Calculated properties

With r2SCAN+rVV10 with HSE06 band edges, we obtain for interstitial Lu in TlLuTe2 in R-3m (remark: further charges may be stable) a number of singly occupied orbitals in the +2 charge state of 1 and a number of singly occupied orbitals in the +1 charge state of 0.00.

With DFT-HSE06, we obtain for Ta on Hf's site next to Y on Zr's site in HfZrO4 in Pc (an ordered alloy) (remark: some electrons of Ta_Hf–Y_Zr(-5) may be the host's own; Ta_Hf–Y_Zr(-5) may not be converged; some electrons of Ta_Hf(-4) may be the host's own) an E_bind (Ta_Hf′′′′ + Y_Zr′ → (Ta_Hf-Y_Zr)′′′′′, isolated defects minus complex) of -0.37 eV.

With DFT-HSE06, we obtain for the (001) surface of RbCr3S5 in C2/m (ending in half a plane of Cr over S, from the bulk band edges) an EA of 2.67 eV.

Calculations on the (011) surface of C12H12BIN8Pb in P-1 (ending in I (out of CNH3I) over H, Pb, C (out of C2H), N, half a plane of H, CH (out of C2H), NH, C, C2N, CNH3 (out of CNH3I) and CH, from the bulk band edges) with r2SCAN+rVV10 yield an EA of 1.54 eV.

With r2SCAN with HSE06 band edges, we obtain for Al on Si's site in CaGeSiO5 in C2/c (in the growth that favours it most) (remark: further charges may be stable) an E_form (E_F at midgap) of 0.61 eV.

With r2SCAN+rVV10, we obtain for CdSnP2 chalcopyrite(1 0 1) surface (outermost layer a half layer of P, subsurface Cd, P and Sn) a direction-averaged surface stress (tensile positive) of 2.2 N/m.

Calculations on a neutral Ge vacancy in tetragonal Hf3Ge in P4_2/n (Ge-rich chemical potentials) with DFT-r2SCAN yield a formation energy of 4.10 eV.

With DFT-HSE06, we obtain for rhombohedral GaS in R-3m a calculated single-layer band gap of 3.46 eV.

Calculations on the (10-10) surface of C40 NbSi2 in P6222 (ending in half a plane of Nb over 2 Si) with DFT-r2SCAN yield a surface energy γ of 2.27 J m-2.

With r2SCAN+rVV10 with HSE06 band edges, we obtain for substitutional Eu on the Sc site in cubic Sc2GeSe4 in Fd-3m (growth conditions giving the lowest defect formation energy) an E_form (E_F at midgap) of 0.09 eV.

With DFT-HSE06, we obtain for a random mixed crystal of GdV0.5Ga0.5O3 in Pnma a calculated band gap of 2.72 eV.

With DFT-r2SCAN, we obtain for the (001) surface of MgCo2B2 in I4/mmm (ending in Mg over B and, on the other side, ending in B over 2 Co) a mean E_surf of 1.81 J m-2 and a directionally averaged mean tensile surface stress f of -1.7 N/m.